Simulation summary

clean Co(0001), reaction Ru(tmm)(CO)3 → C7H5O3Ru* + H* (by C-H scission; Ru(tmm)(CO)3 = tricarbonyl(trimethylenemethane)ruthenium) at a full inhibitor layer of butanal (bound by butanal → C4H7O* + ½ H2; 6.1 per nm²), less one molecule per cell,, 1.47 nm² cell; r2SCAN+rVV10 (remark: an unconfirmed saddle; the inhibitors move aside, over an unknown barrier; the reference layer relaxed to a lower form); qB(reacting Co, TS) from Bader charge analysis: 0.08 e; qB(reacting C, TS) from Bader charge analysis: -0.45 e; qB(reacting H, TS) from Bader charge analysis: -0.11 e
wz-CoO(0001) with 5.7 bridging OH nm⁻², as a model of the native oxide on cobalt, reaction [C5H7O2]* + MoO2Cl2 → Cl* + [C5H7O2]MoO2Cl* at a full inhibitor layer of acetylacetone (enol) (bound by Hacac + OH* → C5H7O2* + H2O; 2.8 per nm²), less one molecule per cell,, 1.40 nm² cell; r2SCAN+rVV10; qB(reacting Co, TS) from Bader charge analysis: 1.35 e; qB(reacting O, TS) from Bader charge analysis: -1.24 e; qB(reacting Mo, TS) from Bader charge analysis: 2.59 e; qB(reacting Cl, TS) from Bader charge analysis: -0.66 e